First-principles data

Crystal	System	Theory	Remark	Result
Xe–W pair (neutral atoms, isolated)	vs. E_cm, classical scattering on the repulsive part of V(r), lowest state found	scalar-relativistic ωB97M-V	not checked against measurements	transport cross section at 100 eV 6.00 Å²; transport cross section at 300 eV 3.82 Å²; transport cross section at 1000 eV 2.16 Å²; transport cross section at 3000 eV 1.21 Å²
an isolated pair of neutral Ne and Pt atoms	lowest electronic state found, classical scattering by the repulsive part of the potential, by centre-of-mass energy	scalar-relativistic PBE0	not checked against measurements	transport cross section at 100 eV 3.41 Å²; transport cross section at 300 eV 2.09 Å²; transport cross section at 1000 eV 1.09 Å²; transport cross section at 3000 eV 0.540 Å²
an isolated pair of neutral H and Rb atoms	lowest electronic state found, classical scattering by the repulsive part of the potential, by centre-of-mass energy	scalar-relativistic PBE0	not checked against measurements	transport cross section at 100 eV 1.08 Å²; transport cross section at 300 eV 0.458 Å²; transport cross section at 1000 eV 0.151 Å²; transport cross section at 3000 eV 0.0479 Å²
Cr–Rh pair (neutral atoms, isolated)	vs. E_cm, classical scattering on the repulsive part of V(r), lowest state found	scalar-relativistic CCSD(T)	not checked against measurements; less sure, as one determinant describes the pair poorly	transport cross section at 100 eV 3.66 Å²; transport cross section at 300 eV 2.38 Å²; transport cross section at 1000 eV 1.36 Å²; transport cross section at 3000 eV 0.717 Å²
Kr–Rb pair (neutral atoms, isolated)	vs. E_cm, classical scattering on the repulsive part of V(r), lowest state found	scalar-relativistic r2SCAN	not checked against measurements	transport cross section at 100 eV 5.29 Å²; transport cross section at 300 eV 3.02 Å²; transport cross section at 1000 eV 1.53 Å²; transport cross section at 3000 eV 0.802 Å²
Cl–V pair (neutral atoms, isolated)	vs. E_cm, classical scattering on the repulsive part of V(r), lowest state found	scalar-relativistic ωB97M-V	not checked against measurements	transport cross section at 100 eV 3.20 Å²; transport cross section at 300 eV 1.89 Å²; transport cross section at 1000 eV 0.919 Å²; transport cross section at 3000 eV 0.414 Å²
an isolated pair of neutral Mg and Si atoms	lowest electronic state found, classical scattering by the repulsive part of the potential, by centre-of-mass energy	scalar-relativistic MP2	not checked against measurements	transport cross section at 100 eV 2.54 Å²; transport cross section at 300 eV 1.37 Å²; transport cross section at 1000 eV 0.604 Å²; transport cross section at 3000 eV 0.238 Å²
an isolated pair of neutral Mn and Hf atoms	lowest electronic state found, classical scattering by the repulsive part of the potential, by centre-of-mass energy	scalar-relativistic LDA	not checked against measurements	transport cross section at 100 eV 3.73 Å²; transport cross section at 300 eV 2.51 Å²; transport cross section at 1000 eV 1.49 Å²; transport cross section at 3000 eV 0.821 Å²
Br–Os pair (neutral atoms, isolated)	vs. E_cm, classical scattering on the repulsive part of V(r), lowest state found	scalar-relativistic r2SCAN	not checked against measurements	transport cross section at 100 eV 4.84 Å²; transport cross section at 300 eV 3.17 Å²; transport cross section at 1000 eV 1.80 Å²; transport cross section at 3000 eV 0.998 Å²
S–Ta pair (neutral atoms, isolated)	vs. E_cm, classical scattering on the repulsive part of V(r), lowest state found	scalar-relativistic r2SCAN	not checked against measurements	transport cross section at 100 eV 4.03 Å²; transport cross section at 300 eV 2.50 Å²; transport cross section at 1000 eV 1.32 Å²; transport cross section at 3000 eV 0.677 Å²
K–Sr pair (neutral atoms, isolated)	vs. E_cm, classical scattering on the repulsive part of V(r), lowest state found	scalar-relativistic CCSD(T)	not checked against measurements	transport cross section at 100 eV 4.60 Å²; transport cross section at 300 eV 2.60 Å²; transport cross section at 1000 eV 1.24 Å²
H–S pair (neutral atoms, isolated)	vs. E_cm, classical scattering on the repulsive part of V(r), lowest state found	scalar-relativistic ωB97M-V	not checked against measurements	transport cross section at 100 eV 0.736 Å²; transport cross section at 300 eV 0.285 Å²; transport cross section at 1000 eV 0.0786 Å²; transport cross section at 3000 eV 0.0201 Å²
Ge–Kr pair (neutral atoms, isolated)	vs. E_cm, classical scattering on the repulsive part of V(r), lowest state found	scalar-relativistic PBE0	not checked against measurements	transport cross section at 100 eV 4.32 Å²; transport cross section at 300 eV 2.58 Å²; transport cross section at 1000 eV 1.41 Å²; transport cross section at 3000 eV 0.736 Å²
V–Hf pair (neutral atoms, isolated)	vs. E_cm, classical scattering on the repulsive part of V(r), lowest state found	scalar-relativistic PBE0	not checked against measurements	transport cross section at 100 eV 3.91 Å²; transport cross section at 300 eV 2.55 Å²; transport cross section at 1000 eV 1.47 Å²; transport cross section at 3000 eV 0.792 Å²
Na–Pd pair (neutral atoms, isolated)	vs. E_cm, classical scattering on the repulsive part of V(r), lowest state found	scalar-relativistic PBE0	not checked against measurements	transport cross section at 100 eV 3.41 Å²; transport cross section at 300 eV 2.01 Å²; transport cross section at 1000 eV 0.999 Å²; transport cross section at 3000 eV 0.473 Å²
an isolated pair of neutral Zr and Pd atoms	lowest electronic state found, classical scattering by the repulsive part of the potential, by centre-of-mass energy	scalar-relativistic PBE0	not checked against measurements	transport cross section at 100 eV 4.57 Å²; transport cross section at 300 eV 3.02 Å²; transport cross section at 1000 eV 1.77 Å²; transport cross section at 3000 eV 0.941 Å²
Si–Tc pair (neutral atoms, isolated)	vs. E_cm, classical scattering on the repulsive part of V(r), lowest state found	scalar-relativistic Hartree-Fock	not checked against measurements	transport cross section at 100 eV 3.78 Å²; transport cross section at 300 eV 2.27 Å²; transport cross section at 1000 eV 1.11 Å²; transport cross section at 3000 eV 0.533 Å²
an isolated pair of neutral H and B atoms	lowest electronic state found, classical scattering by the repulsive part of the potential, by centre-of-mass energy	scalar-relativistic PBE0	not checked against measurements	transport cross section at 100 eV 0.352 Å²; transport cross section at 300 eV 0.108 Å²; transport cross section at 1000 eV 0.0223 Å²
an isolated pair of neutral O and P atoms	lowest electronic state found, classical scattering by the repulsive part of the potential, by centre-of-mass energy	scalar-relativistic MP2	not checked against measurements	transport cross section at 100 eV 2.01 Å²; transport cross section at 300 eV 1.13 Å²; transport cross section at 1000 eV 0.463 Å²; transport cross section at 3000 eV 0.184 Å²
Pd–In pair (neutral atoms, isolated)	vs. E_cm, classical scattering on the repulsive part of V(r), lowest state found	scalar-relativistic Hartree-Fock	not checked against measurements	transport cross section at 100 eV 5.38 Å²; transport cross section at 300 eV 3.44 Å²; transport cross section at 1000 eV 1.92 Å²; transport cross section at 3000 eV 1.05 Å²
an isolated pair of neutral Be and C atoms	lowest electronic state found, classical scattering by the repulsive part of the potential, by centre-of-mass energy	scalar-relativistic CCSD(T)	not checked against measurements	transport cross section at 100 eV 0.912 Å²; transport cross section at 300 eV 0.386 Å²; transport cross section at 1000 eV 0.130 Å²; transport cross section at 3000 eV 0.0365 Å²
B–Ta pair (neutral atoms, isolated)	vs. E_cm, classical scattering on the repulsive part of V(r), lowest state found	scalar-relativistic PBE0	not checked against measurements	transport cross section at 100 eV 2.49 Å²; transport cross section at 300 eV 1.46 Å²; transport cross section at 1000 eV 0.704 Å²; transport cross section at 3000 eV 0.321 Å²
Ne–La pair (neutral atoms, isolated)	vs. E_cm, classical scattering on the repulsive part of V(r), lowest state found	scalar-relativistic PBE0	not checked against measurements	transport cross section at 100 eV 3.49 Å²; transport cross section at 300 eV 2.09 Å²; transport cross section at 1000 eV 1.06 Å²; transport cross section at 3000 eV 0.497 Å²
Nb–Tc pair (neutral atoms, isolated)	vs. E_cm, classical scattering on the repulsive part of V(r), lowest state found	scalar-relativistic r2SCAN	not checked against measurements	transport cross section at 100 eV 4.32 Å²; transport cross section at 300 eV 2.96 Å²; transport cross section at 1000 eV 1.74 Å²; transport cross section at 3000 eV 0.917 Å²